Computed values

formula & symmetry & system & functional & result \\
\hline
NiCu$_8$ intermetallic & I4/mmm & - & HSE03 & average DOS within approximately ±0.2 eV of the Fermi level 0.252 states/eV per atom \\
RhCu & I41/amd & - & r2SCAN+rVV10 & average DOS within approximately ±0.2 eV of the Fermi level 1.240 states/eV per atom; mean Fermi speed 2.318 10⁵ m/s \\
BaNiSn$_3$ intermetallic & I4mm & - & DFT-r2SCAN & average DOS within approximately ±0.2 eV of the Fermi level 0.364 states/eV per atom \\
titanium indium nitride (Ti$_2$InN) & R3m & - & MS-B86bl & average DOS within approximately ±0.2 eV of the Fermi level 0.529 states/eV per atom; mean Fermi speed 2.979 10⁵ m/s \\
Ta$_2$V$_2$CN & Pm & - & SCAN & average DOS within approximately ±0.2 eV of the Fermi level 0.512 states/eV per atom \\
Ni2B & I4/mcm & +1% biaxial strain in the (001) plane & DFT-r2SCAN & average DOS within approximately ±0.2 eV of the Fermi level 0.608 states/eV per atom; E$_{strained}$ − E$_{unstrained}$ 2.687 meV per atom; average in-plane stress (tensile positive) 4.841 GPa \\
zirconium palladium antimonide (Zr$_6$PdSb) & Pm$\bar{3}$ & - & DFT-PBEsol & average DOS within approximately ±0.2 eV of the Fermi level 0.785 states/eV per atom; isotropic shear modulus μ (Hill approximation) 55.11 GPa; Young's modulus (Voigt–Reuss–Hill average) 143.3 GPa; second-order elastic constant C$_{11}$ 220.6 GPa; second-order elastic constant C$_{12}$ 69.47 GPa; second-order elastic constant C$_{44}$ 44.53 GPa \\
Cu2GaFeTe4 & I-4 & - & WC & average DOS within approximately ±0.2 eV of the Fermi level 0.593 states/eV per atom; spin polarisation near the Fermi level -25.98 %; maximum local spin moment 3.071 μ_B \\